oxidation of the Si-C bond of Si(OH)F2-CH3 (model cluster, low-k organosilicate) by aqueous PAA, 3 additional explicit water molecules, 1 M etchant, stepwise oxidation by r2SCAN-D4/SMD//B3LYP-D4 (remark: this method missed its lab check; the change with temperature is unreliable) -> base-10 logarithm of the per-bond Eyring rate in s⁻¹ at 80 °C and an etchant concentration of 1 mol L⁻¹ -1.3
otherwise H-passivated (110) surface of Si, band of the Si-H stretch of SiH bonded to three Si (4 modes per cell) at the reacting site after the step SnCl4(g) → SnCl3* + Cl* (at two bonded surface atoms (bare Si and bare Si)), 1.3 nm² per periodic cell by GGA-PBEsol (remark: not checked against measurements; the product may have lower forms) -> infrared intensity per cell for polarization perpendicular to the surface 8.0 km/mol